DFT results

We ran v2-sregTM on Cu<sub>4</sub>AuCa<sub>2</sub>As<sub>3</sub> (space group P-4m2, no. 115) (+2.4% biaxial (001) strain at constant perpendicular cell length) and found that its calculated band gap is 0.00 eV. When PdLa<sub>4</sub>PS<sub>2</sub> (space group P2/m, no. 10) is calculated with PET-OMat-S (machine-learned potential), the volume is 26.8 Å³/atom. When SnMo<sub>4</sub>STe<sub>9</sub> (space group Cm, no. 8) is calculated with rVV10, the formation energy is -0.16 eV/atom. We ran DD-RSH-CAM on K4Cu2AsSb (space group Amm2) (-1% uniaxial strain along [100]) and found that its calculated smallest direct gap is 2.208 eV.